formula & case & method & remark & total electron-impact ionization cross section Q_ion(8 eV) [Å²] & total electron-impact ionization cross section Q_ion(10 eV) [Å²] & total electron-impact ionization cross section Q_ion(12 eV) [Å²] & total electron-impact ionization cross section Q_ion(15 eV) [Å²] & total electron-impact ionization cross section Q_ion(20 eV) [Å²] & total electron-impact ionization cross section Q_ion(30 eV) [Å²] \\
\hline
gaseous MnH & name: manganese monohydride & binary-encounter-Bethe (BEB) theory on G0W0 levels//ωB97X-D3(BJ) & not checked against measurements; a ground state's spin is unsure & 0.200 & 0.630 & 1.22 & 2.05 & 3.14 & 4.27 \\